Simulation summary

When Fe₃As (Pm3̄m) is calculated with HSEsol, the DOS within ~0.2 eV of E_F is 0.213 states/eV per atom, the DOS spin polarization near E_F is 7.32 % and the largest atomic spin magnetic moment is 2.993 μ_B.

We ran DFT (PBEsol) on Ru substituting for Ir (4-fold site) in Sc2VIr5B2 (P4/mbm) (1 in 20) (remark: doubtful) and found that its total spin moment m_s of the cell is 2.092 μ_B.

We ran hybrid DFT (HSE06) on ordered In₀.₄Al₀.₆P₀.₂As₀.₈ (Cm) and found that its ΔH_f is -0.52 eV atom⁻¹.

When neutral Ga_{In} in ordered In₀.₂₅Ga₀.₇₅P (P4̄m2) (pure-element reservoirs, 32-atom supercell) is calculated with DFT (r2SCAN), the energy of formation is -0.37 eV.

When Si_{Ga} (site 2 of 7) in ordered In₀.₁₂₅Ga₀.₈₇₅P₀.₆₂₅As₀.₃₇₅ (Pm) (site fraction 1/28) is calculated with PET-MAD-S 1.6 (machine-learned potential), the substitution energy is 0.74 eV.

We ran DFT (r2SCAN) on Hf₆NiTe₂ (P31m) and found that its cell parameter a is 7.606 Å and its lattice parameter c is 3.665 Å.

We ran DFT (r2SCAN) on ordered Hf₀.₅Ti₀.₅N (C2/m) and found that its shortest interatomic distance d_min is 2.056 Å.

We ran DFT (r2SCAN) on Cs₂Rb₂RhO₄ (Cm) (remark: doubtful) and found that its m_h* (harmonic average over directions) is 3.370 m0.

We ran WC on TaPt₈(110) (I4/mmm) (film thickness 17.7 Å) and found that its computed VBM–CBM gap is 0.00 eV.

We ran DFT (PBEsol) on PtAu₃(110) (P4/mmm) (film thickness 4.1 Å) and found that its DOS within ~0.2 eV of E_F is 0.689 states/eV per atom.

We ran HSE12s on neutral Kᵢ in KFeMo₂O₈ (P3̄m1) (simulation box of 36 atoms) and found that its computed maximum bandgap in the neighbourhood of the Fermi energy is 3.938 eV, its computed energy gap between occupied and unoccupied states is 0.000 eV, its total spin moment m_s of the cell is 14 μ_B and its largest atomic spin magnetic moment is 4.149 μ_B.

When Au_{Ag} in PtAgBi₆ (R3̄) (site fraction 1/4) is calculated with HISS (remark: doubtful), the DOS within ~0.4 eV of E_F is 0.367 states/eV per atom.

We ran DFT (r2SCAN) on Ti5Sn (Cmmm) and found that its cell parameter a is 4.059 Å, its unit cell dimension b is 13.17 Å, its lattice parameter c is 3.994 Å, its D_calc is 5.569 g/cc, its average nearest-neighbor distance ⟨d_NN⟩ is 2.847 Å and its shortest interatomic distance d_min is 2.847 Å.

We ran r²SCAN+D3(BJ)-ATM on neutral Sc_{Ag} in Sc₂PdAg (P4/mmm) (simulation box of 32 atoms) (remark: doubtful: the average over energy may be far from the value at the Fermi level itself, and can even change the other way) and found that its DOS within ~0.4 eV of E_F is 0.781 states/eV per atom.

We ran DFT (PBEsol) on the (11-20) surface of LiCeCu2P2 (P-3m1) (5.9 Å film) (remark: doubtful) and found that its DOS within ~0.2 eV of E_F is 1.464 states/eV per atom.

When zeta-Fe2N-type CV₂(001) (film thickness 7.5 Å) is calculated with hybrid DFT (HSE06) (remark: doubtful: it includes the strain energy of another functional's geometry), the surface formation energy is 3.42 J/m².

We ran hybrid DFT (HSE06) on BaSrIn(110) (F4̄3m) (film thickness 8.6 Å) and found that its computed VBM–CBM gap is 0.00 eV.

When the (11-20) surface of TaVN (P3m1) (7.5 Å film) is calculated with DFT (PBEsol), the surface formation energy is 3.15 J/m².

We ran TASK on Ba_{La} in RbK₂LaBr₆ (R3) (site fraction 1/4) and found that its total spin moment m_s of the cell is 1 μ_B and its largest atomic spin magnetic moment is 0.166 μ_B.

When a (100) film of BaAg3In (about 8 Å thick) is calculated with DFT (LDA), the DOS within ~0.2 eV of E_F is 0.593 states/eV per atom.

When Cl_{Br} (next to 3 Sc and 1 Y) in Y₂Sc₂BBr₅ (C2/m) (site fraction 1/15) is calculated with DFT (r2SCAN), the substitution energy is -0.44 eV.

We ran vdW-DF2 on Cr_{W} in WMo₂VTe₈ (P6̄m2) (site fraction 1/4) (remark: doubtful: the moment doesn't fit the electron count, so bands are partly filled on this k-mesh) and found that its computed energy gap between occupied and unoccupied states is 0.000 eV.

We ran hybrid DFT (HSE06) on Sn₃AsTe₂(110) (I4/mmm) (film thickness 6.1 Å) and found that its computed VBM–CBM gap is 0.00 eV.

When the (100) surface of La2Sc2Ge2N (I4/mmm) (10.9 Å film) is calculated with N12, the DOS within ~0.2 eV of E_F is 0.824 states/eV per atom.